Computed values

## CaZn₂O₃ (Imm2)
r2SCAN+rVV10 results
shear modulus: 20 GPa
elastic modulus (E): 56 GPa

## TiNb2C3 (Immm)
DFT-r2SCAN results
shear modulus: 215 GPa
elastic modulus (E): 519 GPa

## FeB-type thorium monosilicide
DFT-r2SCAN results
shear modulus: 38 GPa
elastic modulus (E): 101 GPa

## MgAl10O16 (R3m)
DFT-r2SCAN results
shear modulus: 113 GPa
elastic modulus (E): 287 GPa

## Y₃Ni₂Ga₇ (Cmmm)
DFT-r2SCAN results
shear modulus: 55 GPa
elastic modulus (E): 139 GPa

## Mg2Sc3CrS8 (R-3m)
DFT-r2SCAN results
shear modulus: 30 GPa
elastic modulus (E): 79 GPa

## LiSbSe2 (R-3m)
DFT-r2SCAN results
shear modulus: 26 GPa
elastic modulus (E): 64 GPa

## CaLuMn₄Si₄ (P4/mmm)
DFT-r2SCAN results
shear modulus: 61 GPa
elastic modulus (E): 148 GPa